Simulation summary

Calculations on Ga5Al3TeSe7 (space group P3m1, #156) with rev-vdW-DF2 yield a mean atomic volume of 25.7 Å3/atom.
With r2SCAN, we obtain for YbScRh2Te2 (space group P-4m2, #115) (-1% equibiaxial strain in (001)) (remark: doubtful: two programs disagree under PBEsol) a density of electronic states g(E) within roughly 0.2 eV on either side of the Fermi level of 0.523 states/eV per atom and a strain energy Es of 2.652 meV atom⁻¹.
Calculations on TiCo (space group Pm-3m, #221) (+2% equibiaxial strain in (110)) with HSE06 yield a magnetic moment of 0.47 μB/atom.
Calculations on Cd3HgTe4 (space group Fmm2, #42) (uniaxial [110] strain of +0.75%) with HSE06 yield an a-axis length of 9.279 Å, a lattice parameter b of 9.344 Å, a unit cell dimension c of 13.08 Å, a calculated density of 6.141 g/cm3, an average nearest-neighbour interatomic distance of 2.843 Å and a d_min(Cd–first shell) of 2.842 Å.
With MACE-MPA-0 (machine-learned potential), we obtain for La3CoO (space group Pm-3m, #221) an aggregate compressional wave velocity VP of 3.555 km/s, a S-wave velocity of the polycrystalline material of 1.798 km/s and a Debye temperature ΘD from the average sound velocity of 206.6 K.
Calculations on GaAl4P5 (space group I-4m2, #119) (lattice parameters set to GaAl4As5 values) with r2SCAN (remark: doubtful) yield a me* of 0.37 m_0.
With r2SCAN, we obtain for MgTiVO4 (space group Cm, #8) (remark: not the ground state) a density of electronic states g(E) within roughly 0.2 eV on either side of the Fermi level of 0.163 states/eV per atom, a spin polarization near EF of -0.18 % and a maximum spin magnetic moment on a single atom of 2.205 Bohr magnetons.
Calculations on Au4Ga4TeSe7 (space group Pm, #6) with HSE06 yield a calculated lowest direct band-gap energy E_dir of 1.918 eV.
With MACE-MPA-0 (machine-learned potential), we obtain for Mg3MoO6 (space group R3, #146) a bulk elastic modulus of 135 GPa.
Calculations on MgAg2MnO4 (space group P2/m) with HSE06 yield an enthalpy of formation of -1.39 eV/atom.
Calculations on InGa3Al3P7 (space group R3m) with PET-OMAD-S (machine-learned potential) yield a c44 of 35.30 GPa, a ν (Hill average) of 0.278, a Vickers hardness HV from an empirical formula of 6.117 GPa, an aggregate compressional wave velocity VP of 6.118 km/s, a S-wave velocity of the polycrystalline material of 3.395 km/s and a Debye temperature ΘD from the average sound velocity of 408.2 K.
With PBEsol+D3(BJ), we obtain for a 2D sheet of SnZnSe2 (biaxially strained in plane by +1.2%) a calculated bandgap of 1.20 eV.